Calculated properties

[a mean-field microkinetic model on optB88-vdW//rev-vdW-DF2 (worse than guessing on published processes)] thermal atomic layer deposition of CoSi2 from Co2(CO)8 followed by Si2H6 on the Si-terminated CoSi2(111) surface, doses: 10 Pa for 2 s then 100 Pa for 10 s, with 5 s purges (remark: this model missed its lab check; growth from the precursor alone may be false; the model has no sink for the precursor's carbon, so any that stays limits growth; no growth of CoSi2, with solid SiC favoured; that may be false, as this functional puts deposition too far uphill): net per-cycle Co growth at 200 °C = 0.0073 atoms/nm², net per-cycle Si growth at 200 °C = 0.015 atoms/nm²
[a mean-field microkinetic model on optB88-vdW//rev-vdW-DF2 (worse than guessing on published processes)] thermal ALD of Co on Co(0001) from Co(CO)3(NO), then (CH3)2NNH2, doses: 10 Pa for 2 s then 100 Pa for 10 s, with 5 s purges (remark: this model missed its lab check; the model has no sink for the precursor's carbon, so any that stays limits growth; unlimited, CVD-like growth from an endless supply of gas, with solid CoN (which is unstable to its elements at 300 °C, and so stands for an impure film) favoured; the precursor alone deposits more if its residues can form a compound): net per-cycle Co growth at 300 °C = 36 atoms/nm², net per-cycle Co growth at 400 °C = 1200 atoms/nm²